Calculated properties

r2SCAN meta-GGA gives ZnSbBO5 (space group C2/c) a r2SCAN gap without the coupling of 3.22 eV. r2SCAN meta-GGA gives C14H17N3O4 (space group P-1) a r2SCAN gap without the coupling of 2.34 eV. r2SCAN meta-GGA predicts that Cs3KCu2Cl6 (space group P-3m1) has a r2SCAN gap without the coupling of 2.52 eV. r2SCAN meta-GGA gives KZnP (space group P-6m2) a r2SCAN gap without the coupling of 1.20 eV. r2SCAN meta-GGA gives Rb6HBr3F2 (space group C2/m) a r2SCAN gap without the coupling of 4.22 eV. r2SCAN meta-GGA gives Pb2Te3 (space group C2/c) a r2SCAN gap without the coupling of 0.61 eV. r2SCAN meta-GGA gives Ba3Te2S (space group Immm) a r2SCAN gap without the coupling of 1.92 eV. r2SCAN meta-GGA predicts that Rb2KHgF5 (space group Immm) has a r2SCAN gap without the coupling of 2.87 eV. r2SCAN meta-GGA predicts that Y2GeNbN5 (space group Cmc21) has a r2SCAN gap without the coupling of 0.59 eV. r2SCAN meta-GGA predicts that Ag2MgSnSe4 (space group I-42m) has a r2SCAN gap without the coupling of 0.48 eV. r2SCAN meta-GGA predicts that La3In2Ga3O12 (space group Ia-3d) has a r2SCAN gap without the coupling of 3.48 eV. r2SCAN meta-GGA gives CsRb2As (space group P63/mmc) a r2SCAN gap without the coupling of 0.11 eV. r2SCAN meta-GGA gives BiTeO4 (space group Cc) a r2SCAN gap without the coupling of 3.06 eV. r2SCAN meta-GGA gives CsZrBS4 (space group P21/m) a r2SCAN gap without the coupling of 1.49 eV. r2SCAN meta-GGA gives alpha-Sn2P2O7 a r2SCAN gap without the coupling of 3.81 eV. r2SCAN meta-GGA predicts that C3H9Cl2N5 (space group P-1) has a r2SCAN gap without the coupling of 4.17 eV.